* SnTe (tin telluride) (space group Pnma, orthorhombic), under +3.6% shear between [010] and [001]: r2SCAN+rVV10 average nearest-neighbor distance ⟨d$_{NN}$⟩ 2.952 Å, distance from tin to the closest atom in its first coordination shell 2.952 Å, distance from Sn to its farthest first-shell neighbor 2.988 Å